First-principles data

Ca2SbTaO6 in I4/m, at 6 GPa
functional: PBE
mean electron mass: 0.59 electron masses

γ-copper monoiodide, (111) in-plane biaxial strain of +2%, no out-of-plane cell relaxation
functional: rSCAN
mean electron mass: 0.18 electron masses
lab value: unstrained CuI (F-43m): electron mass = 0.33 m_e (from emission band temperature shift, exciton-electron collision emission)

monoclinic AuInS$_3$ in C2/c, +2.4% isotropic strain within the (100) plane
functional: PBEsol
mean electron mass: 0.73 electron masses

CdSnSTe in R3m
functional: TPSS
mean electron mass: 0.18 electron masses

monoclinic C$_2$O$_6$Sn in C2, under +0.75% shear between [001] and [010]
functional: PBEsol
mean electron mass: 0.66 electron masses

trigonal S$_3$SeSn$_2$ in P3m1, -3.6% isotropic strain within the (0001) plane
functional: PBEsol+D3
remark: doubtful: the gap is so narrow that the bands may be inverted
mean electron mass: 0.30 electron masses

triclinic Ge$_2$Mg$_3$N$_8$Si$_2$Zn in P1
functional: PBEsol
mean electron mass: 0.29 electron masses

orthorhombic HfGeO$_4$ (hafnium germanate) in Pmn2$_1$, at the lattice parameters of HfTiO$_4$
functional: vdW-DF2
mean electron mass: 0.68 electron masses

rhombohedral CaGa$_2$HfO$_6$ in R-3, P = 3 GPa
functional: r2SCAN
mean electron mass: 0.42 electron masses

rhombohedral AsGa$_5$P$_4$ in R3m
functional: r2SCAN
mean electron mass: 0.32 electron masses

orthorhombic GeN$_4$SiSn in I2$_1$2$_1$2$_1$
functional: RPBE
mean electron mass: 0.24 electron masses

HfZrTi2S8 in Pm, -1.2% biaxial strain in the (001) plane
functional: GFN1-xTB (tight binding)
remark: doubtful: it relaxed to a cell whose proportions differ from the given one's by over 8%
mean electron mass: 3.57 electron masses

rhombohedral O$_6$SiSnZn$_2$ in R3, +0.8% isotropic strain within the (0001) plane
functional: PBEsol
mean electron mass: 0.25 electron masses

orthorhombic Au$_2$SO$_4$ (aurous sulfate) in Fddd
functional: PBE+D3(BJ)
mean electron mass: 0.80 electron masses

monoclinic Ge$_2$N$_4$Si in P2$_1$/m, under +4.5% shear between [001] and [010]
functional: PBE
mean electron mass: 0.33 electron masses

triclinic BrMoTe$_4$ in P-1, P = 4 GPa
functional: PBE+D3(BJ)
mean electron mass: 0.24 electron masses

orthorhombic O$_9$Pb$_3$Sn$_2$Zr in Pmm2, -0.5% isotropic strain within the (001) plane
functional: r2SCAN
mean electron mass: 0.41 electron masses

tetragonal KLaO$_6$Zr$_2$ in I-42m, +1.2% isotropic strain within the (001) plane
functional: r²SCAN+rVV10
mean electron mass: 1.67 electron masses

orthorhombic BiO$_6$Pb$_2$Ta in Pmm2
functional: r²SCAN+rVV10
mean electron mass: 0.55 electron masses

LiBiO3 in R-3
functional: PBEsol
mean electron mass: 0.35 electron masses

hexagonal BGaN$_2$ in P-6m2
functional: rSCAN
mean electron mass: 0.85 electron masses

Ta2O5 in Pmmn, -0.5% biaxial strain in the (100) plane
functional: r²SCAN+D3(BJ)
mean electron mass: 0.49 electron masses

cubic CaHf$_2$O$_6$Sr in Fm-3m
functional: AM05
mean electron mass: 0.47 electron masses

orthorhombic Bi$_2$WO$_6$ (bismuth tungsten oxide) in Aea2, uniaxial strain ε = +0.8% along [001]
functional: PBEsol
remark: doubtful
mean electron mass: 1.71 electron masses

orthorhombic AlB$_3$N$_4$ in Pmm2, P = 4.5 GPa
functional: vdW-DF-C09
mean electron mass: 0.63 electron masses

trigonal InN$_2$Sc in P3m1
functional: LDA
mean electron mass: 0.21 electron masses

monoclinic GaInO$_6$Sc$_2$ in Cm
functional: PBE
mean electron mass: 0.45 electron masses

tetragonal CaO$_6$SrTi$_2$ in P4/mmm, P = 6 GPa
functional: r2SCAN
mean electron mass: 0.58 electron masses

MoS$_2$Te$_2$W, nanosheet
functional: rev-vdW-DF2
mean electron mass: 0.47 electron masses

WTeO6 in P4mm
functional: LDA
mean electron mass: 0.30 electron masses

tetragonal Al$_2$O$_6$SrZr in I-42m, P = 5 GPa
functional: mBJ
mean electron mass: 1.35 electron masses

rhombohedral Li$_7$O$_6$V in R3
functional: RPBE
remark: doubtful
mean electron mass: 2.22 electron masses